Calculated properties

Calculations on sodium thallium iron telluride (NaTlFe2Te4) in C2 with PET-OMat-S (machine-learned potential) (remark: doubtful: it relaxed to a cell whose proportions differ from the given one's by over 8%; without LO-TO splitting) yield a highest optical phonon frequency at Γ of 247 1/cm.

With MACE-MPA-0 (machine-learned potential), we obtain for nickel molybdenum selenide (NiMo3Se8) in R-3 (remark: without LO-TO splitting) a highest optical phonon frequency at Γ of 174 1/cm.